{"formula": "BaAg2ZnIn", "sg": "Imm2", "xc": "r²SCAN", "reflectance at 450 nm [%]": 61, "reflectance at 550 nm [%]": 63, "reflectance at 633 nm [%]": 71, "reflectance at 650 nm [%]": 72}
{"formula": "Na3NbF8", "sg": "C2/c", "xc": "r²SCAN", "me* at 12° from the (100) plane normal [m0]": 14, "me*[010] [m0]": 14, "electron effective mass at 12° from the c axis [m0]": 38}
{"formula": "V6InSb", "sg": "Pm-3", "xc": "r²SCAN", "V 3d projected DOS at the Fermi level (states/eV per V atom)": 0.19, "In 5s projected DOS at the Fermi level (states/eV per In atom)": 0.003, "In 5p projected DOS at the Fermi level (states/eV per In atom)": 0.049, "Sb 5s projected DOS at the Fermi level (states/eV per Sb atom)": 0.003, "Sb 5p projected DOS at the Fermi level (states/eV per Sb atom)": 0.026}
{"formula": "Bi3B6O14", "sg": "P1", "xc": "r²SCAN", "VBM offset between the two spin channels [eV]": 0.01, "spin splitting between the conduction band edges [eV]": 3.62}
{"formula": "K3NaTh2O6", "sg": "C2/c", "xc": "r²SCAN", "second-order elastic constant C11 [GPa]": 129, "second-order elastic constant C12 [GPa]": 61.1, "second-order elastic constant C13 [GPa]": 25.8, "second-order elastic constant C22 [GPa]": 128, "second-order elastic constant C23 [GPa]": 25.4, "second-order elastic constant C33 [GPa]": 102}
{"formula": "Mg4TiNb3N8", "sg": "R-3m", "xc": "r²SCAN", "average volume per atom [Å3/atom]": 10.3}
{"formula": "NaCe2Br6", "sg": "P-31m", "xc": "r2SCAN+U", "average volume of sodium atoms by Bader partitioning [Å3]": 10.6, "average volume of cerium atoms by Bader partitioning [Å3]": 23.0, "average volume of bromine atoms by Bader partitioning [Å3]": 43.9}
{"formula": "YScZn3", "sg": "C2/m", "xc": "r²SCAN", "imaginary part of the dielectric constant due to interband transitions at 0.5 eV": 38, "imaginary part of the dielectric constant due to interband transitions at 0.75 eV": 51, "imaginary part of the dielectric constant due to interband transitions at 1 eV": 53, "imaginary part of the dielectric constant due to interband transitions at 1.25 eV": 53, "imaginary part of the dielectric constant due to interband transitions at 1.5 eV": 34, "imaginary part of the dielectric constant due to interband transitions at 2 eV": 18}